{"compound": "Cd3GeO5", "space_group": "P2_1, no. 4", "system": "carriers: electrons", "method": "hybrid DFT (HSE06)", "remark": "or more", "minimum vertical separation between the two lowest conduction bands near the CBM (HSE06) [eV]": 3}
{"compound": "BiGaGe7O18", "space_group": "P4_2nm, no. 102", "system": "carriers: electrons", "method": "hybrid DFT (HSE06)", "minimum vertical separation between the two lowest conduction bands near the CBM (HSE06) [eV]": 0.09, "minimum vertical separation between the two lowest conduction bands near the CBM (HSE06, up to 5 eV) [eV]": 0.09}
{"compound": "rutile GeO2", "space_group": "P42/mnm", "method": "hybrid DFT (HSE06)", "remark": "or more", "minimum vertical separation between the two lowest conduction bands near the CBM (HSE06) [eV]": 3}
{"compound": "ordered In0.5Ga1.5O3", "space_group": "P-1, no. 2", "method": "hybrid DFT (HSE06)", "remark": "or more", "minimum vertical separation between the two lowest conduction bands near the CBM (HSE06) [eV]": 3}